Computed values

Task: estimate the r²SCAN+D4 result for a (10-14) slab of Sb4 Se1 Te2 (R-3m, no. 166).
Answer: surface energy 0.45 J/m²

Task: estimate the r²SCAN+rVV10 result for the (111) surface of chalcopyrite CuInSe2 (I-42d).
Answer: surface energy 0.65 J/m²

Q: What does r²SCAN give for the (10-1) surface of WGeAs (C2/m)?
A: The surface energy is 1.39 J/m².

Q: What does r²SCAN give for a (100) slab of Nb1 O1 (Pm-3m, no. 221)?
A: The surface energy is 1.67 J/m².